5-atom Ta cluster on bare θ-TaN(0001), ending in Ta, most stable three-dimensional or standing geometry; DFT-PBEsol; shortest Ta-Ta distance in the cluster 2.52 Å; shortest distance to a surface Ta atom 2.68 Å; total Bader charge of the cluster -0.17 e; net Hirshfeld spin moment of the cluster 0.0 μB; cluster–support adhesion energy, E_adh (gas-phase cluster fixed in the adsorbed geometry as reference, positive for binding) 17.98 eV
2-atom Ta cluster on the TiN(111) surface terminated with a monolayer of O substituting for the next N layer, most stable three-dimensional or standing geometry; r2SCAN+rVV10 (remark: its magnetic state differs between methods; an idealized termination); shortest Ta-Ta distance in the cluster 2.49 Å; shortest distance to a surface O atom 1.97 Å; total Bader charge of the cluster 1.67 e; net Hirshfeld spin moment of the cluster 2.8 μB; cluster–support adhesion energy, E_adh (gas-phase cluster fixed in the adsorbed geometry as reference, positive for binding) 5.30 eV